Simulation summary

According to r2SCAN+rVV10, NaHgBrF₂ (P2₁/m) has a formation energy of -1.81 eV/atom.
According to r2SCAN+rVV10, Y₄InSe₃ (Cmmm) has a formation energy of -1.67 eV/atom.
At the r2SCAN level, Sc₄Ir₃Ag (R-3m) shows a formation energy of -0.91 eV/atom.
According to r2SCAN, Mg₄RhGe (C2/c) has a formation energy of -0.26 eV/atom.
According to r2SCAN+rVV10, C6H6CuN2O4 (C2/c) has a formation energy of -0.41 eV/atom.
At the r2SCAN level, Cd₂ZnPuO₆ (R3) shows a formation energy of -1.85 eV/atom.
According to r2SCAN, La₅Mg₄Ag (P4/mmm) has a formation energy of -0.15 eV/atom.
According to r2SCAN, Mg₃Au₂Zn₂ (Cmmm) has a formation energy of -0.35 eV/atom.